Calculated properties

PBEsol on HSE06 geometries run on GaAs, arsenic vacancy (V_{As}), charge 0, spin 1/2, about Cs symmetry, nucleus: As with 4 Ga at 2.44 to 2.51 Å, 5.99 Å from the atom with the most spin, mean of 2 alike (remark: this charge is never the stable one; the isotropic part lacks core polarization; in a test radical the isotropic part was over 25% off the all-electron value) finished: isotropic ⁷⁵As hyperfine coupling a = 119 MHz, axial ⁷⁵As hyperfine coupling b (A∥ = a + 2b) = 6.23 MHz